First-principles data

compound  space group  case  theory  result
inverse Heusler Mn2CoSi  -  neutral cobalt monovacancy, 32-atom supercell  DFT (LDA)  density of states within about 0.4 eV of the Fermi level 0.761 states/eV per atom; net spin moment of the cell 21.12 μB; largest spin moment on one atom 2.417 μB
ReSTe  I-4m2  neutral Re interstitial, 24-atom cell  DFT-PBEsol  largest shift of a host atom 0.789 Å
As1 Ga1 In1 Sb1  P3m1, trigonal  (11-20) facet, 4.4 Å thick layer  DFT-PBE  mean distance to the nearest neighbour 2.550 Å; distance between the film's outermost nuclei 3.182 Å; shortest distance between two atoms 2.452 Å
Pt3 S2 Se6 Ta1  Pm, monoclinic  neutral sulfur monovacancy (next to 3 Pt), 36-atom supercell  optB88-vdW  density of states within about 0.4 eV of the Fermi level 0.324 states/eV per atom